Relaxed structures from a DFT study of Al(CH3)2 adsorbed on Cu(111)

They can include metastable forms and reference structures, such as a clean host or a free molecule. Learned potentials proposed many of the starting structures, and made any amorphous part.

A slab (AlC2Cu64H6), relaxed in rev-vdW-DF2 with the first 32 atoms held:
73
Lattice="10.2041 0 0 -5.102 8.837 0 0 0 22.5" pbc="T T F"
Cu 1.276 0.736 6
Cu 3.826 0.736 6
Cu 6.378 0.736 6
Cu 8.929 0.736 6
Cu 0 2.946 6
Cu 2.551 2.946 6
Cu 5.102 2.946 6
Cu 7.653 2.946 6
Cu -1.276 5.155 6
Cu 1.275 5.155 6
Cu 3.826 5.155 6
Cu 6.378 5.155 6
Cu -2.551 7.364 6
Cu 0 7.364 6
Cu 2.551 7.364 6
Cu 5.102 7.364 6
Cu 0 0 8.083
Cu 2.551 0 8.083
Cu 5.102 0 8.083
Cu 7.653 0 8.083
Cu -1.276 2.209 8.083
Cu 1.275 2.209 8.083
Cu 3.826 2.209 8.083
Cu 6.378 2.209 8.083
Cu -2.551 4.418 8.083
Cu 0 4.418 8.083
Cu 2.551 4.418 8.083
Cu 5.102 4.418 8.083
Cu -3.827 6.628 8.083
Cu -1.276 6.628 8.083
Cu 1.276 6.628 8.083
Cu 3.826 6.628 8.083
Cu -1.31 3.696 10.138
Cu 1.243 3.698 10.138
Cu -0.033 5.912 10.137
Cu -3.863 8.118 10.147
Cu 3.793 8.118 10.146
Cu -0.036 1.501 10.16
Cu 2.517 1.494 10.156
Cu 5.069 1.492 10.154
Cu 7.618 1.494 10.156
Cu 3.793 3.704 10.155
Cu 6.345 3.701 10.156
Cu -2.579 5.906 10.153
Cu 2.512 5.91 10.155
Cu 5.067 5.909 10.156
Cu -1.31 8.118 10.155
Cu 1.244 8.119 10.153
Cu 1.235 0.755 12.201
Cu 3.786 0.76 12.216
Cu 6.338 0.76 12.222
Cu 8.884 0.755 12.207
Cu -0.045 2.983 12.232
Cu 2.51 2.974 12.222
Cu 5.062 2.969 12.216
Cu 7.614 2.973 12.228
Cu -1.316 5.166 12.225
Cu 1.235 5.171 12.225
Cu 3.782 5.18 12.221
Cu 6.339 5.178 12.22
Cu -2.594 7.385 12.207
Cu -0.039 7.388 12.206
Cu 2.51 7.387 12.216
Cu 5.059 7.388 12.216
Al -0.038 4.492 14.377
H 0.201 1.869 14.827
H -0.425 7.037 14.965
C 0.131 2.804 15.4
C -0.192 6.108 15.506
H 1.036 2.882 16.029
H 0.764 6.256 16.037
H -0.74 2.725 16.074
H -0.975 5.945 16.267
